First-principles data

With DSH, we obtain for Pb2CdBr6 in P-31m (uniaxial [11-20] strain of -1%) a calculated band gap of 4.4 eV.
With PBEsol, we obtain for Mn3Fe2IrSi6 in C2/m (remark: doubtful) a bulk modulus of 252 GPa.
Calculations on arsenopyrite-type IrN2 (uniaxial [010] strain of +0.5%) with HSE12s yield a calculated band gap of 1.0 eV.
Calculations on NbSi2O6 in P-31m with WC (remark: doubtful: it includes the strain energy of another functional's geometry) yield an energy of formation of -2.7 eV/atom.
Calculations on Li4CdN2 in C2/m (-1.2% (0001) biaxial strain) with r2SCAN yield an onset of strong absorption (10 per μm) of 2.218 eV, a reflectance at 589 nm of 28.85 %, a refractive index at 589 nm of 3.294, a refractive index at 193 nm of 1.374 and an extinction coefficient at 193 nm of 1.146.
With PET-OMAD-S (machine-learned potential), we obtain for KNbS3 in Amm2 (uniaxial [001] strain of -3.6%) a volume of 23 Å³/atom.
Calculations on Cd2Zn8Se3STe6 in Pm with PBEsol yield a volume of 26 Å³/atom.
Calculations on HfCuCd in P-62m with r2SCAN yield an energy of formation of -0.1 eV/atom.
Calculations on Zn3S2Se in R3m with r2SCAN+SOC yield a hole mass (harmonic mean over directions) of 0.392 m_e.
Calculations on an atomically thin sheet of SnMoTe4 with rSCAN (remark: doubtful) yield a work function of 4.6 eV.
Calculations on Pt2Ni3TiAl6 in Amm2 (+2.25% uniaxial strain along [100], other dimensions held) with PBEsol yield an energy relative to the unstrained cell of 4.774 meV/atom and a uniaxial stress, positive in tension of 4.912 GPa.
With PBEsol, we obtain for HfTiO4 in P-421m (-0.8% biaxial strain in the (001) plane) a strain normal to the (001) plane of 0.519 %.
With vdW-DF-cx, we obtain for Pb3CdS2Se2 in R3m (-0.75% biaxial strain in the (11-20) plane) a volume of 26 Å³/atom.
With PBEsol, we obtain for Cs3InF6 in I4/mmm (constrained to the Cs3TlF6 lattice) a calculated smallest direct gap of 5.099 eV.
With rMS-RPBEl, we obtain for Fe2Pd4SeS3 in Cm a density of states within about 0.2 eV of the Fermi level of 0.493 states/eV per atom.
Calculations on FeCo9Pd2 in P3m1 with PBEsol yield a net moment of 1.5 μB/atom.
With PET-OMAD-S (machine-learned potential), we obtain for Cu2HgGeS3Se in Cm (remark: without LO-TO splitting) a top optical phonon of 352 cm-1.
Calculations on NbTa2W5 in Pm with HSE06 yield a density of states within about 0.2 eV of the Fermi level of 0.481 states/eV per atom.
Calculations on delafossite CuAlO2 in R-3m (uniaxial [0001] strain of -1%) with PBEsol yield a mean electron mass of 0.69 m_e.
Calculations on W6CoPtNi4 in Amm2 (-4.5% biaxial strain in the (100) plane) with r2SCAN+SOC yield a density of states within about 0.4 eV of the Fermi level of 0.788 states/eV per atom.
Calculations on PbSn2S3 in P-3m1 (uniaxial [1-100] strain of -2.25%) with optPBE-vdW yield a volume of 26 Å³/atom.
With HSE06, we obtain for FeCu2Ga in P4/mmm (remark: doubtful: it includes the strain energy of another functional's geometry) an energy of formation of 0.0 eV/atom.
Calculations on Sr2ScAuS6 in Fm-3m with PBEsol yield a density of states within about 0.2 eV of the Fermi level of 0.559 states/eV per atom.
Calculations on InAlS2 in Pnma with PET-OMAD-S (machine-learned potential) (remark: doubtful: it includes the strain energy of another functional's geometry) yield an energy relative to the I4/mcm structure of 110.0 meV/atom.
Calculations on WPdTe3Se in P3m1 with LDA yield a volume of 23 Å³/atom.
With HSE06, we obtain for BaTa2S6 in C2/m ((100) plane strained biaxially by +2%, remaining dimensions unchanged) a mean distance to the nearest neighbour of 2.422 Å, a shortest distance from Ta to its first shell of neighbours of 2.262 Å and a longest distance from Ta to its first shell of neighbours of 2.691 Å.
Calculations on Ti3WCoAl5 in P4mm with r2SCAN yield a calculated band gap of 0.0 eV.
With SevenNet-l3i5 (machine-learned potential), we obtain for Li3TeS3F in R3m a shear modulus (Hill average) of 6.03 GPa, a Young's modulus (Hill average) of 16.27 GPa, an elastic constant C11 of 42.78 GPa, an elastic constant C12 of 16.75 GPa, an elastic constant C13 of 6.07 GPa and an elastic constant C33 of 26.57 GPa.
With r2SCAN, we obtain for Cd4ZnSe3STe in C2 (C2 ordering, 50% unlike pairs) an energy of formation of -0.7 eV/atom.
With r2SCAN+D4, we obtain for Sb4N6O in Pnnm a hole mass (harmonic mean over directions) of 4.079 m_e.
Calculations on Ag2SiSe3 in Cmc21 with B1WC yield a calculated smallest direct gap of 1.760 eV.
Calculations on HfTa2Ge2 in P4/mbm (under uniaxial strain of +2% in the [110] direction, other dimensions fixed) with HSE06 yield a calculated band gap of 0.0 eV.